Computed values

RbNiAsF₆ (P3) was studied in optPBE-vdW, where its net magnetic moment equals 0.22 μB/atom.
rock salt HfN (Fm-3m) (uniaxial strain ∥ [111]: -1.2%) was studied in LDA (VWN), where its density of states within about 0.2 eV of the Fermi level equals 0.301 states/eV per atom and its mean Fermi velocity equals 10.90 10⁵ m/s.